Computed values

| Crystal | Symmetry | System | Method | Remark | Result |
|---|---|---|---|---|---|
| BaTiO3 (barium titanium oxide) | P4mm | tetragonal perovskite structure, in tension along [111], other stresses relaxed | r2SCAN meta-GGA | in r2SCAN the structure is unstable, or nearly so, even before it's strained; the structure may change to another form before the highest stress | minimum Ti–O distance at maximum stress among atoms that are neighbors in the unstrained crystal 1.8 angstrom; longest Ti-O distance at maximum stress among pairs that are neighbours in the undeformed lattice 2.57 angstrom; minimum Ba–O distance at maximum stress among atoms that are neighbors in the unstrained crystal 2.78 angstrom; longest Ba-O distance at maximum stress among pairs that are neighbours in the undeformed lattice 3.55 angstrom |
| CdCl2 layer stacked antiparallel on GaSe and sliding from the AbbA BaC to the AbbA CbA configuration | - | sites lettered from the bottom, anions in capitals, strained to a common lattice | HSE06-D3(BJ) on r2SCAN+rVV10 geometries | not checked against measurements | change in the electrostatic potential offset (upper vacuum plateau minus lower) 22.6 mV; 2D switchable OOP polarization (half the absolute change in dipole moment per area) 0.100 pC/m |
| Ru | P63/mmc | Te solute atom at an Ru lattice site, coherent TB on (10-11), | RPBE on r2SCAN geometries | not checked against measurements | ΔE_seg (smaller-volume site in the fault plane, negative = segregation favored) -0.445 eV |
| atomic F on the Ni-terminated δ-Ni2Si(100) surface | - | axes b < a < c, the most weakly bound atom of an adsorbed layer of 9.6 F atoms/nm² (5 per cell), with the others left on the surface, most stable site | rev-vdW-DF2 | the layer reconstructs the surface, and other reconstructions may be lower; metastable, as a structure with another adatom moved lies lower | smallest of the three fluorine vibration frequencies in the rigid-lattice approximation 109 cm^-1; ν_mid(F) (middle of 3 modes, fixed host) 278 cm^-1; highest of three vibrational eigenfrequencies with only the F atom free to move 511 cm^-1 |
| MgO (magnesium oxide) | Fm-3m | vanadium-on-Mg substitution, charge +1, spin 1, about D4h symmetry, nucleus: V with 6 O at 2.02 to 2.08 Å, part of the defect and with the most spin | PBEsol on HSE06 geometries | transition-metal guests' couplings missed their lab check; the orbital term is left out, and may be large | isotropic part of the ⁵¹V A tensor -116 MHz; A_dip(⁵¹V) (A∥ = A_iso + 2A_dip) 49.2 MHz |
| antiparallel bilayer of CdI2-type ZnBr2 on PtSe2 sliding from AbC AcB to AbC BaC stacking | - | sites lettered from the bottom, anions in capitals, strained to a common lattice | rev-vdW-DF2 | not checked against measurements | lattice constant 3.725 angstrom; change in the electrostatic potential offset (upper vacuum plateau minus lower) -98.5 mV; 2D switchable OOP polarization (half the absolute change in dipole moment per area) 0.436 pC/m |
| Cu(100) (clean surface) | - | P atom (bonded to 3 H, and to Cu of the surface) of intact adsorbed PH3, coverage 0.99 per nm² | r2SCAN ΔSCF on r2SCAN+rVV10 geometries | not checked against measurements | P 2p3/2 BE shift from P with 3 bonded H neighbors in PH3 vapor (WF of the adsorbate-free surface added) -1.35 eV; initial-state P 2p3/2 binding energy shift (vs. P bound to 3 H in gaseous PH3, work function of the adsorbate-free surface added) 1.79 eV; final-state (FS) term of the P 2p3/2 CLS (ref. P bound to 3 H in PH3 gas, adsorbate-free surface WF added) -3.14 eV |
| monoclinic ZrO2 | - | Cl–vacancy defect pair (Cl_O–V_O), charge -1, on the O site with 3 Zr at 2.05 to 2.16 Å, atom: O with 4 Zr at 2.16 to 2.30 Å, 3.0 Å from the defect | r2SCAN meta-GGA | - | ground-state partial charge on oxygen from Bader analysis -1.36 e; shift in the QTAIM atomic charge of O from its value in the defect-free crystal 0.00 e |
| amorphous In-Ga-Zn-O (In:Ga:Zn = 5:1:6) | - | O atom (bonded to 1 In, 1 Ga and 1 Zn; 2.56 Å from the defect) at interstitial H (charge -1; as a hydroxyl; nearest metals Zn at 2.4 Å, Zn at 2.4 Å, In at 2.6 Å, In at 2.7 Å and Ga at 3.1 Å) | LAK on r2SCAN geometries | such values missed their lab check; a learned potential made the glass; it may ionize in a larger cell; metals trap two of the electrons, and in HSE06 such forms are almost never as stable as charge +1 | nuclear quadrupole coupling constant C_Q of ¹⁷O 4.60 MHz |
| w-AlN | - | Sb-on-N substitution (Sb_N), charge -1, spin 1/2, about Cs symmetry, nucleus: Sb with 4 Al at 2.36 to 2.41 Å, part of the defect, 2.41 Å from the atom with the most spin | r2SCAN on HSE06 geometries | the isotropic part lacks core polarization; in a test radical the isotropic part was over 25% off the all-electron value | isotropic ¹²¹Sb hyperfine coupling constant -17.2 MHz; b(¹²¹Sb) (hyperfine convention A∥ = a + 2b) 0.57 MHz |
| CdF2(111) surface | - | reaction CdCl* + F* + HCl(g) → CdCl2* + HF(g) at a top Cd atom (originally bonded to 7 F), 1.50 nm² cell | RPBE//r2SCAN+rVV10 | not checked against measurements | reaction energy of ligand uptake -0.48 eV |
| CuAu-ordered Ga0.5Al0.5As | P-4m2 | K-on-Ga substitution (K_Ga), an ordered alloy | HSE06 hybrid DFT | a charge may not be stable | ZPL position for electron capture by a center of charge -1 0.93 eV; Franck–Condon shift for electron capture at charge -1 0.25 eV; average vibrational quantum for electron capture by a centre of charge -1 21 meV; classical barrier for electron capture by multiphonon emission at a center of charge -1 0.46 eV; vertical emission energy for radiative electron capture by the -1 state 0.68 eV; luminescence band width at 300 K for capture of an electron by the defect with charge -1 0.27 eV |
| SiF3-C6H5 cluster (modelling a low-k film, as deposited or after a plasma) undergoing Si-C bond cleavage by F⁻ in water | - | 3 further explicit waters, etchant at 1 mol/L, associative path | PBE0-D3(BJ)/SMD//B3LYP-D4 | this method missed its lab check; the change with temperature is unreliable | log10 of the per-bond transition state theory rate in s⁻¹ at 80 °C in 1 M etchant -4.0 |
| amorphous In-Zn oxide (In:Zn = 1:2) | - | H atom (of a hydroxyl; nearest O at 1.005 and 1.61 Å; its O has In at 2.15 Å (which has 6 O), In at 2.16 Å (5 O)) at interstitial H (charge +1; as a hydroxyl; nearest metals Zn at 2.2 Å, In at 2.5 Å, In at 2.7 Å, Zn at 2.8 Å and Zn at 2.9 Å) | LAK on r2SCAN geometries | such values missed their lab check, which had only other elements; a learned potential made the glass | ²H C_Q 0.175 MHz; η (EFG) 0.15 |
| unpassivated θ-TaN(0001), Ta-terminated | - | ordered monolayer of the carboxylic acid C7H6O2 (R-COOH → RCOO* + ½ H2, R = phenyl), 3.84 molecules per nm², 2 per cell | BEEF-vdW on rev-vdW-DF2 geometries | not checked against measurements | work function of the surface without the monolayer 5.25 eV |
| free-standing θ-Al2O3(010) slab (C2/m) with 10 cation layers | - | indexed on a 11.8 × 2.9 × 5.6 Å cell, with 3 HF taken up on each face per 64 Å² cell | r2SCAN+rVV10 | not checked against measurements | bond length averaged over surface fluorine atoms attached to 1 cation 1.67 angstrom; mean q_Bader of surface F bound to 1 cation -0.85 e; mean cation–O bond length for 2-coordinate O at the surface 1.74 angstrom; average q_Bader of surface O bound to 2 cations -1.60 e; mean cation–O bond length for 3-coordinate O at the surface 1.83 angstrom; average q_Bader of surface O bound to 3 cations -1.65 e |
| Si(111) with one F on each top Si atom | - | etch step ClF(g) → Cl (on the site's own Si) + F (on the site's own Si), with the surface's Si-Si (the named bond) and Si-F parted, and Si-F formed (the first reaction of ClF near the Si-Si back bond of (*Si)3SiF), 1.15 nm² cell | r2SCAN+rVV10 | not checked against measurements | ΔE_ads before reaction (negative if bound) -0.18 eV; ΔE_rxn (separated reactants → product) -4.01 eV |
| N on Si's site with added H near the SiO2/Si(001) interface, model 2 | - | 0.8 Å into the amorphous SiO2 from interface 1 | HSE06 hybrid DFT | one site in one model; its rebonding leaves an atom further out short of a bond; its depth differs with its charge | total spin magnetization in charge state +1 1 μ_B; largest atomic Hirshfeld spin population, on Si, charge state +1 0.52 μ_B |
| product complex of the gas-phase protolysis Rh(CH2CHCHCH2)Cp + HBr → Rh(CH2CHCHCH2)Br + CpH | - | singlet | ωB97M-V//ωB97X-D3(BJ) | not checked against measurements | relative enthalpy ΔH at 298 K (isolated reactants taken as zero) -28.5 kJ mol⁻¹ |
| aqueous cleavage of the Si-B bond of SiF3-BH3⁻ (a cluster model of boron-doped silicon) by HF | - | 3 further explicit waters, etchant at 1 mol/L, associative path | LC-ωPBE-D3(BJ)/SMD//B3LYP-D4 | this method missed its lab check | maximum Gibbs energy rise from the reactants or any minimum to a later transition state at 25 °C 118.8 kJ mol⁻¹; log10 of the per-bond transition state theory rate in s⁻¹ at 25 °C in 1 M etchant -8.0 |
| Mo(110) (clean surface) | - | N atom (bonded to 2 C and Si, and to Mo of the surface) of intact adsorbed SiH3(NMe2), coverage 0.89 per nm² | RPBE ΔSCF on r2SCAN+rVV10 geometries | its lab check passed, but had no case like this; at best metastable, as a reacted form is lower | BE(N 1s) relative to the Fermi edge with single-line experimental calibration 398.88 eV |
| low-density non-crystalline InGaZnO4 (mass density 4.75 g/cm³) | - | O atom (neighbours Zn at 1.89 Å (which has 4 O), Zn at 1.92 Å (4 O), In at 2.03 Å (6 O)), defect-free, quenched sample 7, 1 eV broadening, energy scale calibrated to ZnO's measured peak | r2SCAN with half a core hole | not checked against measurements; a learned potential made the glass | σ_peak (O K-edge absorption, 1st of 3 peaks) 0.98 Mb; σ_peak (O K-edge, 2nd of 3 peaks) 0.87 Mb; oxygen K-edge X-ray absorption cross section at peak 3 of 3 0.47 Mb |
| O at an interstitial site in amorphous In-Ga oxide (In:Ga = 2:1 at. ratio) | - | at a site where it rests at charge 0 as a peroxide ion, with O bonded to In at 2.18 Å, In at 2.23 Å, In at 2.26 Å, and O bonded to In at 2.17 Å, In at 2.43 Å, In at 2.56 Å | HSE06 hybrid DFT | a learned potential made the glass; not checked against measurements, and a related check on crystals missed; a single hole may be bound too weakly; one site in one model; a lower form of another sort isn't counted | (−/2−) level's depth below the conduction band minimum 1.69 eV; (−/2−) level relative to the valence band maximum 0.87 eV |
| Ga-Zn-O in the amorphous phase (Ga:Zn at. ratio 1:1) | - | Ga atom (bonded to 5 O; to 4 O without the defect; 2.78 Å from the defect) at interstitial H (charge +1; as a hydroxyl; nearest metals Zn at 2.2 Å, Zn at 2.5 Å, Ga at 2.7 Å, Zn at 2.7 Å and Ga at 2.8 Å) | r2SCAN meta-GGA | not checked against measurements; a learned potential made the glass; includes a lasting rearrangement of the glass; without the cell's charged background, about 0.2 eV higher per unit of positive charge; with the core hole its sign may differ | Ga 1s binding energy shift in the initial-state approximation, relative to the Ga mean in the pristine film 0.30 eV; Ga 1s binding energy shift in the initial-state approximation, relative to the same atom without the defect -0.08 eV |